DFT results

Formula & Symmetry & Functional & Formation energy from the elements [eV per atom] \\
\hline
ordered AuIn0.5Al0.5S0.5Se1.5 & P1, triclinic & DFT (PBEsol) & -0.4 \\
Ga2S2ClI & Pmm2 & rev-vdW-DF2 & -0.8 \\